Calculated properties

With AM05, we obtain for iron substituting for cobalt (Fe_Co) (6-fold site) in Mg2LaCo9 (space group #166) (11.1% Fe-doped) a density of states within about 0.4 eV of the Fermi level of 1.191 states/eV per atom, a spin polarisation near the Fermi level of -57.75 %, a net spin moment of the cell of 13.09 μB and a largest spin moment on one atom of 2.273 μB.
With PBEsol, we obtain for a neutral copper-on-arsenic antisite (Cu_As) (3-fold site) in Sr3Cu2Zn2As4 (space group #164) (33 atoms per supercell) a density of states within about 0.4 eV of the Fermi level of 0.212 states/eV per atom.
Calculations on a neutral missing palladium atom (v_Pd) in PdNi3GeSi3 (space group #6) (32 atoms per supercell) with GAM yield a density of states within about 0.4 eV of the Fermi level of 0.321 states/eV per atom.
Calculations on a neutral missing selenium atom (v_Se) (next to 3 Sc) in ScGeSbSe4 (space group #160) (28 atoms per supercell) with r2SCAN yield a density of states within about 0.4 eV of the Fermi level of 0.267 states/eV per atom.